Calculated properties

[AM05] rhombohedral Ni3IrY2 (No. 166): ΔEf = -0.54 eV atom⁻¹
[DFT-LDA] monoclinic ScYSeS (No. 6) (remark: doubtful: it includes the strain energy of another functional's geometry): ΔEf = -1.99 eV atom⁻¹
[r2SCAN+D3(BJ)] BaAg3Ga (I4mm): ΔEf = -0.22 eV atom⁻¹
[SevenNet-0 (machine-learned potential)] Sc3CoPd2 (P4/mmm): ΔEf = -0.74 eV atom⁻¹
[r²SCAN] orthorhombic GaAg2Ca3 (No. 65): ΔEf = -0.35 eV atom⁻¹
[DFT-LDA] orthorhombic ZnCo2ZrHf (No. 44) (remark: doubtful: it includes the strain energy of another functional's geometry): ΔEf = -0.42 eV atom⁻¹
[HSE] trigonal Zn2AuLuY2 (No. 164): ΔEf = -0.56 eV atom⁻¹
[PBEsol+D3] tetragonal Al2GaP2As (No. 119): ΔEf = -0.45 eV atom⁻¹
[MS-B86bl] SrPt2In2 (I4/mmm): ΔEf = -0.68 eV atom⁻¹
[N12] monoclinic GaB4As5 (No. 8): ΔEf = -0.02 eV atom⁻¹
[GGA-PBEsol] tetragonal Al2Ga2InAs5 (No. 119): ΔEf = -0.32 eV atom⁻¹
[HSE] cubic Al4Rh3Cu (No. 229): ΔEf = -1.04 eV atom⁻¹
[PET-OMat-S (machine-learned potential)] Sn3Ge2Si3 (P3m1): ΔEf = 0.17 eV atom⁻¹
[DFT-LDA] Cu2ZnSiS2Se2 (Fmm2): ΔEf = -0.54 eV atom⁻¹
[SevenNet-0 (machine-learned potential)] orthorhombic La3AsS2 (No. 71): ΔEf = -2.00 eV atom⁻¹
[MS-B86bl] hexagonal W3N (No. 182): ΔEf = 0.09 eV atom⁻¹
[GGA-PBEsol] tetragonal TiZrSi (No. 139): ΔEf = -0.83 eV atom⁻¹
[PET-OMAD-S (machine-learned potential)] monoclinic PdTe2Se3 (No. 6): ΔEf = -0.18 eV atom⁻¹
[DFT-LDA] monoclinic Ga2CdSe2Te2 (No. 5): ΔEf = -0.44 eV atom⁻¹
[r2SCAN+rVV10] trigonal Tc2CaO8 (No. 164): ΔEf = -1.94 eV atom⁻¹
[r²SCAN] monoclinic Nb3TaS8 (No. 12) (remark: doubtful: it includes the strain energy of another functional's geometry): ΔEf = -1.19 eV atom⁻¹
[rev-vdW-DF2] monoclinic Hg3K6O (No. 12) (remark: doubtful: it includes the strain energy of another functional's geometry): ΔEf = -0.49 eV atom⁻¹
[GGA-PBEsol] rhombohedral CdPbSe2 (No. 160): ΔEf = -0.41 eV atom⁻¹
[HSE] AgLa2Y (I-4m2): ΔEf = 0.07 eV atom⁻¹